Simulation summary

We ran DFT (LDA) on a Zn atom occupying a Ga lattice site (3-fold site) in Ba2Sr3InGa5 (space group P-6m2) (1/20 substitution) (remark: doubtful: it includes the strain energy of another functional's geometry) and found that its substitution energy is 0.80 eV.

When an Al atom occupying an As lattice site in La4GeAs2 (space group I-42d) (1/8 substitution) is calculated with DFT (LDA) (remark: doubtful: it includes the strain energy of another functional's geometry), the substitution energy is 2.85 eV.

We ran GAM on Fe substituting for Ag in orthorhombic AgCNS (space group Pnnm) (1 in 8) (remark: doubtful: it includes the strain energy of another functional's geometry) and found that its substitution energy is 1.37 eV.

When a Sb atom occupying a S lattice site (3-fold site) in LaCuS2 (space group P21/c) (1/16 substitution) is calculated with r2SCAN+SOC (remark: doubtful: it includes the strain energy of another functional's geometry), the substitution energy is 2.76 eV.

We ran DFT-HSE06 on an Al atom occupying a Sn lattice site (next to 3 S and 3 Se) in Pb3Sn3S4Se2 (space group P-1) (1/9 substitution) (remark: doubtful: it includes the strain energy of another functional's geometry) and found that its substitution energy is -0.50 eV.

We ran DFT-r2SCAN on a Hf atom occupying a Zr lattice site in ScZrF6 (space group Fm-3m) (1/4 substitution) (remark: doubtful) and found that its substitution energy is -0.05 eV.

We ran DFT-HSE06 on Sn substituting for As (site 1 of 4) in Hf3Ni4As4 (space group P1) (1 in 12) and found that its substitution energy is 1.42 eV.

We ran DFT (LDA) on a Sb atom occupying a Sc lattice site in AlB2-type scandium diboride (1/8 substitution) (remark: doubtful: it includes the strain energy of another functional's geometry) and found that its substitution energy is 5.20 eV.

We ran DFT-HSE06 on a Zr atom occupying a Ta lattice site in TaSiC2 (space group P-4m2) (1/8 substitution) (remark: doubtful: it includes the strain energy of another functional's geometry) and found that its substitution energy is -0.45 eV.

When Be substituting for Zn in chalcopyrite ZnSnAs2 (space group I-42d) (1 in 8) is calculated with r2SCAN+D3(BJ), the substitution energy is 0.13 eV.

We ran DFT-HSE06 on an Au atom occupying a Mg lattice site in NaCl-type magnesium selenide (1/16 substitution) (remark: doubtful: it includes the strain energy of another functional's geometry) and found that its substitution energy is 4.33 eV.

We ran r2SCAN+D3(BJ)-ATM on C substituting for P in Ga3Al3N4P2 (space group P-4m2) (1 in 8) and found that its substitution energy is 0.64 eV.